First-principles data

PdPt₂Au₂Ag [Amm2, No. 38] by WC (remark: doubtful: it includes the strain energy of another functional's geometry) → energy relative to the composition-weighted average of Pt₃Au₂Ag and Pd₃Au₂Ag in their Amm2 forms 6.455 meV/atom